amorphous 3:1:2 indium-gallium-zinc oxide, O atom (bonded to 2 In and 1 Zn at 1.98 to 2.21 Å), pristine, quenched model 1 | HSE06 on r²SCAN geometries (remark: such values missed their lab check; a learned potential made the glass) | quadrupole coupling C_Q of ¹⁷O: 3.95 MHz
V interstitial in a-Ta36Si14N50, relaxed from the largest voids, site-averaged | r²SCAN (remark: this method missed its lab check; a learned potential made the glass; the glass settled further at some sites; other atoms move most in some hops; single hops understate the barrier to diffusion) | barrier of the easiest single hop: 1.26 eV | solution energy at the easiest hop's saddle (against bulk V): 0.59 eV
elementary step SiCl3N(C(CH3)(NCH3))(CH3)* → SiCl2N(C(CH3)(NCH3))(CH3)* + Cl* on CsCl-structured RuSi(110) with mixed Ru/Si termination | rev-vdW-DF2 (remark: this method missed its lab check; an adsorbed state has a lower form, perhaps behind a barrier; a lower, chelated state may have been missed) | activation barrier from the adsorbed reactant: 0.63 eV
near-interface N dangling bond in Al2O3/Al0.25Ga0.75N(0001) with two N-Ga back bonds and one N-Al back bond, 1.1 Å into the Al0.25Ga0.75N from interface 2, the N face, (000-1), of Al0.25Ga0.75N against Al2O3, total charge +1, reaction: among the atoms of N-H + H on an anion, a step that breaks N-H and O-H and forms N-H and O-H | HISS + transition-state theory with a kT/h prefactor (remark: one path at one site in one model; a more direct path may be much lower; more than one step, with one saddle converged; not checked against measurements) | log10 of the zero-point-corrected forward rate per second (at 125 °C): 3.3 | log10 of the zero-point-corrected forward rate per second (at 400 °C): 7.5 | log10 of the zero-point-corrected reverse rate per second (at 125 °C): 3.3 | log10 of the zero-point-corrected reverse rate per second (at 400 °C): 7.5